Calculated properties

Within r²SCAN, IrYZn in P-62m is found to have a relative mass increase Δm/m0 for the first Mg uptake step of 8.4 %.
Ni2OTa4 in Fd-3m was studied in r²SCAN, where its relative mass increase Δm/m0 for the first Mg uptake step equals 1.0 %.
Within r²SCAN, η-Hf4Ni2O is found to have a relative mass increase Δm/m0 for the first Mg uptake step of 1.9 %.